At the HSE06 level, TaPt (Cmcm) (-3% biaxial strain in the (010) plane) (remark: without LO-TO splitting) shows a highest zone-center phonon frequency of 212 cm-1.
At the r2SCAN level, InAl5As3Sb3 (P3m1) (-0.5% biaxial strain in the (11-20) plane) (remark: without LO-TO splitting) shows a highest zone-center phonon frequency of 376 cm-1.
At the PET-OMat-S (machine-learned potential) level, In2AuSrGe (I4mm) (-0.5% uniaxial strain along [110]) (remark: without LO-TO splitting) shows a highest zone-center phonon frequency of 186 cm-1.
According to MACE-MPA-0 (machine-learned potential), ScIr2Al3 (P6/mmm) (remark: without LO-TO splitting) has a highest zone-center phonon frequency of 415 cm-1.